Q: What does GGA-PBEsol give for Pb4 Se4 Te1 Zn1 (No. 87) (remark: without LO-TO splitting)?
A: The maximum zone-center phonon frequency (no LO-TO splitting) is 143 cm⁻¹.

Task: estimate the SevenNet-l3i5 (machine-learned potential) result for N3 O1 S2 Y6 (No. 12) (remark: without LO-TO splitting).
Answer: maximum zone-center phonon frequency (no LO-TO splitting) 407 cm⁻¹

Task: estimate the r²SCAN result for CuZnHgBTe4 (I-4) (remark: without LO-TO splitting).
Answer: maximum zone-center phonon frequency (no LO-TO splitting) 514 cm⁻¹

Task: estimate the r²SCAN result for Si2 V1 (No. 70) (remark: without LO-TO splitting).
Answer: maximum zone-center phonon frequency (no LO-TO splitting) 482 cm⁻¹